First-principles data

## Sb2Te2S in R-3m, (0001) face
the study of adsorption in HSE06+D4 (starting from r²SCAN+rVV10's structures) results
adsorption energy of CO by HSE06+D4: -0.11 eV

## Hf4ZrN6 in Cmcm, (130) face
the study of adsorption in HSE06+D4 (starting from r²SCAN's structures) results
adsorption energy of CO by HSE06+D4: -1.712 eV

## Ba3ZrNb2O9 in P63/mmc, (0001) face, slab: large
the study of adsorption in HSE06+D4 (starting from r²SCAN's structures) results
adsorption energy of CO by HSE06+D4: -1.18 eV

## La2SbN in P4/nmm, (001) surface
the study of adsorption in HSE06+D4 (starting from r²SCAN's structures) results
adsorption energy of CO by HSE06+D4: -0.36 eV

## Rb2TcI4Br2 in I4/mmm, (101) surface
the study of adsorption in HSE06+D4 (starting from r²SCAN+rVV10's structures) results
adsorption energy of CO by HSE06+D4: -0.21 eV

## Y2CuTe in Cmcm, (010) face
the study of adsorption in HSE06+D4 (starting from r²SCAN's structures) results
adsorption energy of CO by HSE06+D4: -0.77 eV

## Mo5GeB2 in I4/mcm, (112) face
the study of adsorption in HSE06+D4 (starting from r²SCAN's structures) results
adsorption energy of CO by HSE06+D4: -2.94 eV

## ordered Ga0.5Al0.5P in P-4m2, (112) face
the study of adsorption in HSE06+D4 (starting from r²SCAN's structures) results
adsorption energy of CO by HSE06+D4: -0.70 eV

## Ag2ZnSiO4 in Pc, (010) face
the study of adsorption in HSE06+D4 (starting from r²SCAN's structures) results
adsorption energy of CO by HSE06+D4: -0.63 eV

## NdGaSb2 in I-42d, (116) surface
the study of adsorption in HSE06+D4 (starting from r²SCAN's structures) results
remark: on one of two sides that nearly tie
adsorption energy of CO by HSE06+D4: -0.70 eV

## Ag2HgSiTeS3 in Cm, (010) surface
the study of adsorption in HSE06+D4 (starting from r²SCAN+rVV10's structures) results
adsorption energy of CO by HSE06+D4: -0.46 eV

## PtCuZn2 in Pmmn, (001) surface
the study of adsorption in HSE06+D4 (starting from r²SCAN's structures) results
adsorption energy of CO by HSE06+D4: -0.98 eV

## CdSnGeAsP in P1, (001) face
the study of adsorption in HSE06+D4 (starting from r²SCAN+rVV10's structures) results
adsorption energy of CO by HSE06+D4: -0.32 eV

## KVOF4 in P21/c, (010) face
the study of adsorption in HSE06+D4 (starting from r²SCAN's structures) results
adsorption energy of CO by HSE06+D4: -0.19 eV

## Bi4GeSe7 in P-3m1, (0001) face
the study of adsorption in HSE06+D4 (starting from r²SCAN+D4's structures) results
adsorption energy of CO by HSE06+D4: -0.21 eV

## ordered CdTe0.25Se0.75 in P-43m, (210) face
the study of adsorption in HSE06+D4 (starting from r²SCAN+rVV10's structures) results
adsorption energy of CO by HSE06+D4: -0.34 eV

## Cs3Fe2F9 in P63/mmc, (0001) face
the study of adsorption in HSE06+D4 (starting from r²SCAN's structures) results
adsorption energy of CO by HSE06+D4: -0.18 eV

## Zr2Rh5Si3 in Cmc21, (010) face
the study of adsorption in HSE06+D4 (starting from r²SCAN's structures) results
adsorption energy of CO by HSE06+D4: -2.16 eV

## Hf3SiC2 in P63/mmc, (0001) surface
the study of adsorption in HSE06+D4 (starting from r²SCAN's structures) results
adsorption energy of CO by HSE06+D4: -3.272 eV

## Cs2MnCl4 in I4/mmm, (001) face
the study of adsorption in HSE06+D4 (starting from r²SCAN's structures) results
adsorption energy of CO by HSE06+D4: -0.14 eV

## BaTbAgTe3 in Cmcm, (010) surface, slab: large
the study of adsorption in HSE06+D4 (starting from r²SCAN's structures) results
adsorption energy of CO by HSE06+D4: -0.37 eV

## AgIn2AsSe2 in I-4m2, (001) face
the study of adsorption in HSE06+D4 (starting from r²SCAN's structures) results
adsorption energy of CO by HSE06+D4: -0.16 eV

## GeTe2 in I-42d, (100) face
the study of adsorption in HSE06+D4 (starting from r²SCAN+rVV10's structures) results
adsorption energy of CO by HSE06+D4: -0.21 eV

## ZnO, (11-20) face, slab: large
the study of adsorption in HSE06+D4 (starting from r²SCAN's structures) results
adsorption energy of CO by HSE06+D4: -0.52 eV